DFT results

Task: estimate the GGA-PBE result for MnCs₂Se₂ in Ibam.
Answer: calculated density 4.27 g/cc, formation energy ΔEcp relative to the most competing phases -38 meV/atom and cohesive energy 3.09 eV/atom

Task: estimate the r2SCAN+rVV10 result for BiI3-type VI₃.
Answer: calculated density 5.13 g/cc and cohesive energy 3.01 eV/atom
In the lab, it shows a density of 5.21 g/cm³ (rhombohedral).

Q: What does r²SCAN give for RbYbPt8 in P6/mmm?
A: The calculated density is 13.43 g/cc, the cohesive energy is 5.04 eV/atom and the D(EF) is 1.05 per eV per atom.

Task: estimate the r2SCAN+rVV10 result for CrRb₃I₅Cl in Pm.
Answer: calculated density 4.05 g/cc, formation energy ΔEcp relative to the most competing phases 62 meV/atom and cohesive energy 2.84 eV/atom

Task: estimate the r²SCAN result for Pt₂MoSi₃ in Pmc2₁.
Answer: calculated density 10.73 g/cc, formation energy ΔEcp relative to the most competing phases -13 meV/atom, cohesive energy 5.81 eV/atom and D(EF) 0.18 per eV per atom

Q: What does r2SCAN+rVV10 give for TmAgTe2 in I-42d?
A: The calculated density is 6.18 g/cc and the formation energy ΔEcp relative to the most competing phases is 228 meV/atom.
Measurements on TmAgTe2 (trigonal, CuScS2 type, P3m1) find a density of 7.93 g/cm³ (X-ray).

Q: What does r²SCAN give for Au₇Nb₅ in P3m1?
A: The calculated density is 14.74 g/cc, the cohesive energy is 4.81 eV/atom and the D(EF) is 0.52 per eV per atom.

Q: What does r²SCAN give for Co₃O₄ in Imma?
A: The calculated density is 6.13 g/cc, the formation energy ΔEcp relative to the most competing phases is 84 meV/atom and the cohesive energy is 4.93 eV/atom.
When Co3O4 (Fd-3m) is measured, the cohesive energy is 3162 kJ/mol, or 4.682 eV per atom (standard enthalpy of atomisation at 298 K). When Co3O4 (spinel, Fd-3m) is measured, the density is 6.07 g/cm³.

Task: estimate the r²SCAN result for MgZnPt2O6 in R3.
Answer: calculated density 8.84 g/cc, formation energy ΔEcp relative to the most competing phases 46 meV/atom and cohesive energy 4.45 eV/atom

Task: estimate the GGA-PBE result for NiB in I4₁/amd.
Answer: calculated density 7.12 g/cc, formation energy ΔEcp relative to the most competing phases 18 meV/atom, cohesive energy 5.73 eV/atom and D(EF) 0.67 per eV per atom
Experimentally, NiB (CrB type, Cmcm) has a density of 7.13 g/cm³.

Task: estimate the r2SCAN+U result for Mn₄NiF₁₀ in P4₂/mnm.
Answer: calculated density 4.06 g/cc and formation energy ΔEcp relative to the most competing phases 2 meV/atom

Q: What does r2SCAN+U give for CoO₂ in I4₁/amd?
A: The calculated density is 4.92 g/cc and the formation energy ΔEcp relative to the most competing phases is 227 meV/atom.

Q: What does r²SCAN give for Be₃Fe₂Hf in P6/mmm?
A: The calculated density is 7.55 g/cc, the formation energy ΔEcp relative to the most competing phases is 137 meV/atom, the cohesive energy is 4.62 eV/atom and the D(EF) is 0.54 per eV per atom.

Q: What does r²SCAN give for LiTi2C in P63/mmc?
A: The calculated density is 3.09 g/cc, the formation energy ΔEcp relative to the most competing phases is 137 meV/atom, the cohesive energy is 5.06 eV/atom and the D(EF) is 0.33 per eV per atom.

Q: What does GGA-PBE give for witherite (BaCO3) in Pnma?
A: The calculated density is 4.11 g/cc, the formation energy ΔEcp relative to the most competing phases is 26 meV/atom and the cohesive energy is 6.09 eV/atom.
In experiments on it, the density is 4.29 g/cm³ (witherite, specific gravity).

Task: estimate the r²SCAN result for Ir₆Os₃Co in P4/nmm.
Answer: calculated density 21.31 g/cc, cohesive energy 7.15 eV/atom and D(EF) 0.79 per eV per atom